Calculated properties

Interstitial Fe in zinc-blende aluminum antimonide (charge +1, 3 unpaired electrons, no free-carrier scattering, 1e20 defects/cm³, 300 K, relaxation-time approximation) was studied in PBEsol (partly with r2SCAN force constants) + T-matrix and Boltzmann transport (remark: the same calculation in r2SCAN missed its lab check on dopants that give free carriers; the defect's scattering is probably a little low; leaves out scattering by the defect's spin or reorientation; sensitive to a small gap between the defect's levels), where its phonon frequency at 50% thermal conductivity accumulation equals 1.1 THz and its cutoff phonon mean free path for 50% accumulation of κ_lat equals 440 nm.

A H dopant on an O site in monoclinic zirconium dioxide (P21/c, No. 14) (threefold O site, charge -1, no free-carrier scattering, 1e20 defects/cm³, 300 K, relaxation-time approximation) was studied in HSE06 (partly with r2SCAN force constants) + T-matrix and Boltzmann transport (remark: the same calculation in r2SCAN missed its lab check on dopants that give free carriers; the defect's scattering is probably a little low; the change in the bonds probably reaches beyond the atoms calculated; the host's anharmonic force constants fit less well than usual), where its phonon frequency at 50% thermal conductivity accumulation equals 2.7 THz and its cutoff phonon mean free path for 50% accumulation of κ_lat equals 24 nm.

A Mo dopant on a Si site in 4H-silicon carbide (P63mc, No. 186) (4H polytype, quasi-cubic (k) Si site, charge +1, 1 unpaired electron, no free-carrier scattering, 1e20 defects/cm³, 300 K, relaxation-time approximation) was studied in r2SCAN + T-matrix and Boltzmann transport (remark: this method missed its lab check on dopants that give free carriers; the defect's scattering is probably a little low; leaves out scattering by the defect's spin or reorientation; rough, as its electronic state depends on the k-points), where its phonon frequency at 50% thermal conductivity accumulation equals 2.4 THz and its cutoff phonon mean free path for 50% accumulation of κ_lat equals 1500 nm.

Within r2SCAN + T-matrix and Boltzmann transport, a C dopant on a Te site in cubic zinc telluride (ZnTe) (F-43m, No. 216) (charge -2, no free-carrier scattering, 1e20 defects/cm³, 300 K, relaxation-time approximation) (remark: this method missed its lab check on dopants that give free carriers; the defect's scattering is probably a little low) is found to have a phonon frequency at 50% thermal conductivity accumulation of 0.90 THz and a cutoff phonon mean free path for 50% accumulation of κ_lat of 380 nm.

Within PBEsol (partly with r2SCAN force constants) + T-matrix and Boltzmann transport, a Mn dopant on a Zn site in rhombohedral indium gallium zinc oxide (ZnInGaO4) (R3m, No. 160) (ordered model, charge +3, 2 unpaired electrons, no free-carrier scattering, 1e20 defects/cm³, 300 K, relaxation-time approximation) (remark: the same calculation in r2SCAN missed its lab check on dopants that give free carriers; the defect's scattering is probably a little low; leaves out scattering by the defect's spin or reorientation; the real, disordered material conducts heat much less well) is found to have a phonon frequency at 50% thermal conductivity accumulation of 1.2 THz and a cutoff phonon mean free path for 50% accumulation of κ_lat of 260 nm.